DFT results

Formula, Symmetry, System, Functional, Remark, Relative energy vs. Cm ordering [meV/atom]
PbHgCu2S3Se, P1, "67% unlike-species pairs, P1 ordering", vdW-DF2, doubtful: it includes the strain energy of another functional's geometry, -11.52
CdNa2SiSeS3, P2, -, HSE06, -, -0.067